{"compound": "Si(110) with H termination away from the reaction site", "system": "reaction GeH4(g) → GeH3* + H* (dissociative adsorption) at two bonded surface atoms (bare Ge and bare Ge), in-plane supercell area 1.25 nm²", "method": "transition-state theory on HSE06-D3(BJ)//r2SCAN+rVV10 with a ωB97M-V cluster correction", "remark": "r2SCAN+rVV10 missed its lab check on barriers", "log10 of the reaction rate per free site in s⁻¹ from the gas at 1 Torr and 400 °C": -1.3, "log10 of the reaction rate per free site in s⁻¹ from the gas at 1 Torr and 600 °C": -0.2, "log10 of the reaction rate per free site in s⁻¹ from the gas at 1 Torr and 800 °C": 0.5, "log10 of the reaction rate per free site in s⁻¹ from the gas at 1 Torr and 1000 °C": 1.0, "log10 k_ads→TS (k in s⁻¹) at 400 °C": 5.5, "log10 k_ads→TS (k in s⁻¹) at 600 °C": 7.0}
{"compound": "Ru(0001) with a quarter monolayer of atomic oxygen adsorbed at hcp hollows in a (2×2) arrangement", "system": "O atom (bonded to 3 Ru of the surface) of adsorbed atomic O, coverage = 0.99/nm2", "method": "r2SCAN on r2SCAN+rVV10 geometries", "remark": "a bond of the surface opens", "atoms-in-molecules (AIM) charge on O in the ground state [e]": -0.84, "q_Bader(O) with the core hole (hole charge included) [e]": -0.64, "Bader electron gain ΔN of the adsorbate in response to core ionization (overestimates the transferred charge)": 0.80}
{"compound": "4H-silicon carbide", "system": "Ni substitutional on Si (Ni_Si), 4H polytype, charge 0, spin 1, on the hexagonal site of Si, about Cs symmetry, nucleus: Si with 4 C at 1.87 to 1.89 Å, 3.11 Å from the atom with the most spin, mean of 2 alike", "method": "PBEsol on HSE06 geometries", "site spin magnetisation (Voronoi-cell integration) [electrons]": 0.018}
{"compound": "indium gallium zinc oxide", "space_group": "R3m", "system": "Mn substitutional on Zn (Mn_Zn)", "method": "r²SCAN", "shortest Mn–O separation, defect charge 0 [angstrom]": 2.03, "Δr(Mn) from the lattice site, q = 0 [angstrom]": 0.02}
{"compound": "MnP-type platinum silicide", "system": "relaxed using the r2SCAN functional, b the shortest axis and c the longest", "method": "PBEsol", "remark": "the lattice has imaginary phonons at 295 K in one or more functionals", "Sharvin conductance per unit area through the (001) plane [×10¹⁵ S/m²]": 0.399, "Sharvin conductance per unit area through the (100) plane [×10¹⁵ S/m²]": 0.443, "Sharvin conductance per unit area through the (010) plane [×10¹⁵ S/m²]": 0.432, "Sharvin conductance per unit area through the (110) plane [×10¹⁵ S/m²]": 0.440, "Sharvin conductance per unit area through the (101) plane [×10¹⁵ S/m²]": 0.446, "Sharvin conductance per unit area through the (011) plane [×10¹⁵ S/m²]": 0.438}
{"compound": "amorphous In-Ga-Zn oxide (In:Ga:Zn = 3:1:2)", "system": "O atom (bonded to 2 In and 1 Ga; 3.61 Å from the defect) at an O vacancy holding one H (charge +1; as H on metal; the missing O was bonded to 2 In and 2 Zn; nearest metals Zn at 1.8 Å, In at 2.1 Å, In at 2.5 Å, Zn at 2.6 Å and In at 3.1 Å)", "method": "r²SCAN", "remark": "such values missed their lab check; a learned potential made the glass", "¹⁷O quadrupole coupling constant (C_Q) [MHz]": 4.63, "ηQ": 0.73}
{"compound": "(101) face of alpha-cristobalite SiO2 carrying 4.9 hydroxyls per square nanometre as single silanols", "system": "F atom (bonded to Si of the surface) of reacted PF5 (split into F4HOP (with OH from the slab, with no bond to the surface) and F (on Si)), coverage = 0.61/nm2", "method": "HSE06 ΔSCF on r2SCAN+rVV10 geometries", "remark": "not checked against measurements; other products may be lower", "F 1s CLS w.r.t. site-averaged P-bound F in PF5(g) [eV]": -2.41}
{"compound": "AlN, layered hexagonal, buckling suppressed by constraint, Gd dopant on 33.3% of cation sites", "system": "in-plane lattice fixed to that of wurtzite (0001) at +1% biaxial strain, one Al32Gd16N48 special quasirandom structure", "method": "r²SCAN", "remark": "not checked against measurements", "a-axis lattice constant [angstrom]": 3.389, "c-axis length [angstrom]": 5.029}
{"compound": "AlN, layered hexagonal, buckling suppressed by constraint, Sc dopant on 16.7% of cation sites", "system": "in-plane lattice fixed to that of wurtzite (0001) at +2% biaxial strain, one Al40Sc8N48 special quasirandom structure", "method": "r²SCAN", "remark": "not checked against measurements", "energy relative to the wz film [meV per formula unit]": 203.3}
{"compound": "coherent Fe/Co(100) film-substrate system with Fe strained to an fcc Co substrate", "method": "RPBE", "remark": "the same calculation in r2SCAN+rVV10 missed its lab check on wetting", "formation energy per atom of monolayer 1 relative to the unstrained bulk metal (negative = wetting) [eV]": 0.03, "differential formation energy per atom of monolayer 2 (reference: unstrained bulk metal) [eV]": 0.05, "differential formation energy per atom of monolayer 3 (reference: unstrained bulk metal) [eV]": 0.10, "surface energy change Δγ at 1 ML, with the film metal referenced to its bulk [J m-2]": 0.08, "average energy per atom to desorb the whole first monolayer as free atoms [eV]": 4.24, "subsurface burial energy of the first monolayer, per atom (negative if burial is favored) [eV]": 0.01}
{"compound": "gaseous BS", "system": "name: boron monosulfide", "method": "ωB97X-D3(BJ)", "Hirshfeld charge of the boron atom [e]": 0.14, "Hirshfeld charge of the sulfur atom [e]": -0.14, "B Hirshfeld spin population": 0.94, "S Hirshfeld spin population": 0.06}
{"compound": "TiN(001)/a-HfO2/a-SiO2/TiN(001) with 1.7 nm⁻² of excess O", "system": "O atom (bonded to 1 Al at 1.89 Å, 2 Hf at 2.07 to 2.16 Å and 1 Ti at 2.22 Å; bonded to the added Al; 2.1 Å into the amorphous HfO2 from the electrode's outer plane) at Al on N's site (2.3 Å into the amorphous HfO2 from the electrode's outer plane) in a stack", "method": "PBEsol ΔSCF on r2SCAN geometries", "remark": "atoms' shifts narrowly missed their lab check; one small model of the interface; includes a wider rearrangement of the stack; atoms move off their sites; the oxide's binding energies are probably too high", "O 1s binding energy relative to the Fermi level, calibrated to one measured line [eV]": 531.85}
{"compound": "aqueous cleavage of the Si-N bond of Si(NH2)2(OH)-NHSiH3 (a cluster model of silicon nitride) by HO2⁻ (keeping its O-O bond)", "system": "3 extra explicit H2O, [etchant] = 1 M, associative alternative to the lowest pathway found", "method": "PBE0-D3(BJ)/SMD//B3LYP-D4", "remark": "this method missed its lab check; ωB97M-V's Si-N barriers are far below those from measured etch rates", "Δ‡G at 25 °C (greatest increase from the reactants or any preceding local minimum) [kJ/mol]": 48.3}
{"compound": "amorphous In-Ga-Zn-O (In:Ga:Zn = 4:1:1)", "system": "O atom (neighbours Ga at 1.81 Å (which has 4 O), Ga at 1.87 Å (4 O), Zn at 1.95 Å (4 O)), pristine, quenched model 2, 1 eV broadening, energies calibrated against the measured ZnO peak", "method": "r2SCAN with half a core hole", "remark": "not checked against measurements; a learned potential made the glass", "maximum cross section σ_max of the sole O K-edge absorption peak [Mb]": 1.47}
{"compound": "gas-phase reaction WOCl4 + H2 → W(O)HCl3 + HCl", "method": "r2SCAN-D4//PBE0-D3(BJ)", "remark": "not checked against measurements", "single-step enthalpy barrier at 298 K from separated reactants [kJ/mol]": 147.5}
{"compound": "free pair of neutral calcium and xenon atoms", "system": "lowest-energy state found, classical scattering from the repulsive branch, Ca incident on Xe at rest, as a function of laboratory energy", "method": "scalar-relativistic r2SCAN", "remark": "not checked against measurements", "nuclear contribution to the stopping cross section at 131 eV [eV Å²]": 247, "nuclear contribution to the stopping cross section at 392 eV [eV Å²]": 427, "nuclear contribution to the stopping cross section at 1305 eV [eV Å²]": 693, "nuclear contribution to the stopping cross section at 3916 eV [eV Å²]": 1030}
{"compound": "CO2/Al3Ta(110) (Al-terminated)", "method": "rev-vdW-DF2", "nearest-neighbour O_ads–Al_surf distance [angstrom]": 1.86, "nearest-neighbour C_ads–Ta_surf distance [angstrom]": 2.33, "nearest-neighbour C_ads–Al_surf distance [angstrom]": 2.42, "d_O–C of the adsorbed species [angstrom]": 1.31}
{"compound": "an adlayer of atomic Ti on Si-terminated TiSi(210) (axes b < c < a)", "system": "0.97 nm² cell", "method": "rev-vdW-DF2", "remark": "not checked against measurements; lies above a mixture of thinner and denser layers in rev-vdW-DF2", "average formation energy per adsorbate at a coverage of 4.1 nm⁻², relative to bulk Ti [eV]": 0.70}
{"compound": "reaction CoCl(NH2)(g) → Co(NH2)(g) + Cl(g)", "method": "CCSD(T)//ωB97X-D3(BJ)", "remark": "not checked against measurements", "bond dissociation energy at 0 K [eV]": 4.60}
{"compound": "silicon-I", "system": "Sb–C defect pair (Sb_Si–C_Si), charge 0, spin 1/2, about C3v symmetry, nucleus: Si with 4 Si at 2.34 to 2.36 Å, 6.38 Å from the atom with the most spin, mean of 3 alike", "method": "DD-PBE0 on HSE06 geometries", "remark": "the isotropic part lacks core polarization", "isotropic hyperfine constant a(²⁹Si) [MHz]": -9.62, "b(²⁹Si) (A∥ = a + 2b) [MHz]": -0.99}
{"compound": "clean tungsten (110) surface", "system": "reaction MoCl5 → MoCl4* + Cl* at a full inhibitor layer of trimethoxy(propyl)silane (bound by Si(nPr)(OMe)3 → SiC5H13O2* + CH2O* + ½ H2; 2.0 per nm²), less one molecule per cell,, in-plane cell area 1.48 nm²", "method": "rev-vdW-DF2//r2SCAN+rVV10", "remark": "not checked against measurements; from a constrained structure, not a true saddle; other bonds change too; the reference layer relaxed to a lower form", "ETS − E(separated reactants) [eV]": -5.74, "ΔE‡ shift of the TS level by the inhibitor (inhibited − uninhibited, best site on each) [eV]": 0.40}
{"compound": "gas-phase reaction Ru(CO)3(tBu-dad) → Ru(CO)3 + tBu-dad", "system": "tBu-dad: 1,4-di-tert-butyl-1,4-diazabutadiene", "method": "a collision-limit estimate on CCSD(T)//PBE0-D3(BJ)", "remark": "not checked against measurements", "log10 of an upper bound on the high-pressure rate constant in s⁻¹ at 200 °C": -8.9, "log10 of an upper bound on the high-pressure rate constant in s⁻¹ at 300 °C": -3.7, "log10 of an upper bound on the high-pressure rate constant in s⁻¹ at 400 °C": 0.0}
{"compound": "Si dangling bond backed by two Si and one Ge near the interface of the HfO2/SiO2 stack on Si0.75Ge0.25(001) strained to Si", "system": "0.4 Å into the Si0.75Ge0.25 from interface 1, the upper (001) face of Si0.75Ge0.25 against SiO2, total charge 0, reaction: Si-H → bare Si + H in a nearby bond", "method": "HISS", "remark": "one path at one site in one model; the products have a lower arrangement; the same calculation in HSE06 missed its lab check", "reverse activation energy [eV]": 0.76, "energy change of the reaction (products minus reactants) [eV]": 2.06}
{"compound": "gas-phase reaction ZnH(nPr) → ZnH + nPr", "method": "a collision-limit estimate on r2SCAN-D4//PBE0-D3(BJ)", "remark": "not checked against measurements", "log10 of an upper bound on the high-pressure rate constant in s⁻¹ at 200 °C": -10.8, "log10 of an upper bound on the high-pressure rate constant in s⁻¹ at 300 °C": -5.7, "log10 of an upper bound on the high-pressure rate constant in s⁻¹ at 400 °C": -2.2}